DFT results

Formula  Symmetry  Method  Remark  Result
AlZn2SbSO5  P1, no. 1  PBEsol  -  ΔE_f -1.54 eV/atom
FeGaSn  F-43m, no. 216  PET-OMat-S (machine-learned potential)  not the ground state  wavenumber of the lowest-lying optical phonon at the Brillouin zone centre (negative if imaginary) 142.5 cm-1